WS$_2$, free-standing 2D crystal | DFT (PBE) | mean distance to the nearest neighbour: 2.420 Å | height between the outermost atoms: 3.143 Å | lattice constant a: 3.187 Å | mean distance from the W site to its 6 nearest neighbours: 2.420 Å
KSrIn$_3$P$_4$ in #215 | r2SCAN+D3(BJ) (remark: doubtful) | hole mass (harmonic mean over directions): 3.972 m_e
SrAlGe in #187, lattice fixed to that of BaAlGe | r2SCAN meta-GGA (remark: doubtful: the smearing may have much effect on the result) | lowest optical phonon at the zone centre (negative if imaginary): -41.74 cm⁻¹
T′-La$_2$CuO$_4$, under uniaxial strain of +3.6% in the [110] direction | DFT (PBEsol) | lattice constant a: 4.020 Å | lattice constant c: 12.39 Å | density: 6.729 g/cm³ | mean distance to the nearest neighbour: 2.215 Å | shortest distance from La to its first shell of neighbours: 2.369 Å | longest distance from La to its first shell of neighbours: 2.369 Å [experimental value: unstrained La2CuO4 (Cmce): density 7.03 g/cm³ (single crystal, annealed in N2); unstrained La2CuO4 (tetragonal, I4/mmm): a = 3.814, c = 13.15 Å (tetragonal approximation of orthorhombic structure)]
SnPtS$_2$Se$_2$ in #156 | rev-vdW-DF2 | lattice constant a: 3.722 Å | lattice constant c: 11.04 Å | density: 6.721 g/cm³ | mean distance to the nearest neighbour: 2.558 Å | shortest distance from Sn to its first shell of neighbours: 2.619 Å | longest distance from Sn to its first shell of neighbours: 2.698 Å
BaSrCoNiO$_5$ in #47, (100) biaxial strain, ε = -4.5% | DFT (PBE) | volume: 12.5 Å³ per atom
ScCd$_2$ in #227 | DFT-LDA | volume: 20.6 Å³ per atom
Mg3Sb2 in P-3m1, -0.5% biaxial strain in the (11-20) plane | DFT (PBEsol) (remark: without LO-TO splitting) | top optical phonon: 247 cm⁻¹
In$_2$Al$_2$AsSb$_3$ in #25, (100) biaxial strain, ε = -1.6% | DFT (PBEsol) (remark: without LO-TO splitting) | top optical phonon: 327 cm⁻¹
K$_5$LiSe$_3$ in #189, external pressure of 1 GPa | DFT (PBE) | lattice constant a: 8.634 Å | lattice constant c: 4.686 Å | density: 2.412 g/cm³ | mean distance to the nearest neighbour: 2.912 Å | shortest distance from Se to its first shell of neighbours: 2.481 Å | longest distance from Se to its first shell of neighbours: 2.481 Å
HfZrSe$_4$, free-standing 2D crystal, uniaxially strained by -1.5% along a shortest lattice vector | DFT (PBEsol) (remark: doubtful: the gap is so narrow that the bands may be inverted) | mean electron mass: 0.27 electron masses
BiNbO$_4$ in #119, external pressure of 20 GPa | DFT (PBE) | calculated band gap: 0.59 eV [experimental value: BiNbO4 (phase not stated) at ambient pressure: band gap 2.6 eV]
HfNb$_3$O$_8$ in #71, external pressure of 3 GPa | r2SCAN meta-GGA | lattice constant a: 6.033 Å | lattice constant b: 6.788 Å | lattice constant c: 6.938 Å | density: 6.841 g/cm³ | mean distance to the nearest neighbour: 2.013 Å | shortest distance from Hf to its first shell of neighbours: 2.081 Å
In$_4$SbBi$_3$ in #38, under uniaxial strain of -1.6% in the [010] direction | DFT (PBEsol) | volume: 28.8 Å³ per atom
Si4C3Ge in P3m1 | DFT-LDA (remark: doubtful: it includes the strain energy of another functional's geometry) | energy of formation: 0.10 eV per atom
WMo$_2$CrN$_4$ in #156, under uniaxial strain of -4.5% in the [0001] direction | DFT (PBEsol) | volume: 9.2 Å³ per atom